First-principles data

When CaV$_{2}$O$_{4}$ (P2$_{1}$/c) is calculated with r2SCAN+U, the E(VB) − E(VB−1) in the spin channel of the valence-band maximum is 0.00 eV.

We ran r2SCAN+U on Pb$_{2}$MnPuO$_{6}$ (C2/m) and found that its E(VB) − E(VB−1) in the spin channel of the valence-band maximum is 0.13 eV.

When K2Au2NpSe4 (C2/m) is calculated with r2SCAN+rVV10, the E(VB) − E(VB−1) in the spin channel of the valence-band maximum is 0.57 eV.

We ran r2SCAN+rVV10 on Ba$_{2}$CuO$_{2}$I$_{2}$ (I4/mmm) and found that its E(VB) − E(VB−1) in the spin channel of the valence-band maximum is 0.00 eV.

We ran r2SCAN+U on PbNiF$_{6}$ (R-3) and found that its E(VB) − E(VB−1) in the spin channel of the valence-band maximum is 0.00 eV.

When ZnNiSi$_{2}$O$_{6}$ (C2/c) is calculated with r2SCAN+U, the E(VB) − E(VB−1) in the spin channel of the valence-band maximum is 0.00 eV.

When iron(II) niobate (P4$_{2}$/mnm) is calculated with r2SCAN+U, the E(VB) − E(VB−1) in the spin channel of the valence-band maximum is 0.00 eV.

When NaTlRuBr$_{6}$ (C2) is calculated with r2SCAN+rVV10, the E(VB) − E(VB−1) in the spin channel of the valence-band maximum is 0.23 eV.

We ran r2SCAN+U on CaNiNpO6 (C2/c) and found that its E(VB) − E(VB−1) in the spin channel of the valence-band maximum is 0.01 eV.

When SrMo(PO$_{4}$)$_{2}$ (P-1) is calculated with r2SCAN+U, the E(VB) − E(VB−1) in the spin channel of the valence-band maximum is 0.23 eV.

We ran r2SCAN on La3CrWO6S3 (P63/m) and found that its E(VB) − E(VB−1) in the spin channel of the valence-band maximum is 0.35 eV.

When Rb$_{3}$TcO$_{3}$ (Cmcm) is calculated with r2SCAN, the E(VB) − E(VB−1) in the spin channel of the valence-band maximum is 0.16 eV.

When MnCrF4 (P21/c) is calculated with r2SCAN+U, the E(VB) − E(VB−1) in the spin channel of the valence-band maximum is 0.87 eV.

When GdAgZnP$_{2}$ (P3m1) is calculated with r2SCAN, the E(VB) − E(VB−1) in the spin channel of the valence-band maximum is 0.00 eV.

When oxygen (P4$_{2}$/mnm) is calculated with r2SCAN+rVV10, the E(VB) − E(VB−1) in the spin channel of the valence-band maximum is 0.00 eV.

When C$_{22}$H$_{40}$N$_{6}$NiO$_{2}$ (P-1) is calculated with r2SCAN+rVV10, the E(VB) − E(VB−1) in the spin channel of the valence-band maximum is 0.67 eV and the absolute VBM↑–VBM↓ separation is 0.77 eV.

We ran r2SCAN+rVV10 on Cs2OsBr2Cl4 (I4/mmm) and found that its E(VB) − E(VB−1) in the spin channel of the valence-band maximum is 0.40 eV.

When NaOsF$_{8}$ (P4/nmm) is calculated with r2SCAN, the E(VB) − E(VB−1) in the spin channel of the valence-band maximum is 0.00 eV.

We ran r2SCAN on Tb$_{3}$ReO$_{7}$ (Amm2) and found that its E(VB) − E(VB−1) in the spin channel of the valence-band maximum is 0.21 eV.

We ran r2SCAN+U on CaInMo2O8 (I-4) and found that its E(VB) − E(VB−1) in the spin channel of the valence-band maximum is 2.01 eV.

We ran r2SCAN+U on LiMnP4O12 (P1) and found that its E(VB) − E(VB−1) in the spin channel of the valence-band maximum is 0.65 eV.

We ran r2SCAN+rVV10 on BaCuBr4 (I-4m2) and found that its E(VB) − E(VB−1) in the spin channel of the valence-band maximum is 0.23 eV.

We ran r2SCAN+U on Ba2CoF6 (Cmce) and found that its E(VB) − E(VB−1) in the spin channel of the valence-band maximum is 0.00 eV and its absolute VBM↑–VBM↓ separation is 0.59 eV.

We ran r2SCAN+U on Fe2OF3 (Cm) and found that its E(VB) − E(VB−1) in the spin channel of the valence-band maximum is 1.19 eV and its absolute VBM↑–VBM↓ separation is 0.12 eV.